DFT results

According to r2SCAN+rVV10, the reaction W-O + HBr → W-Br + H-O of one molecule with one W-O bond in WO₃ in the amorphous state (at one 1.69 Å bond picked as typical, with the attacked W bonded to 5 O, and the leaving O to 1 W, before the molecule comes) (remark: a learned potential made the glass; its cells are open ones, with large voids) has a Bader atomic charge Q of the attacked tungsten centre of 2.98 e and a Bader charge on the leaving O atom of -0.78 e.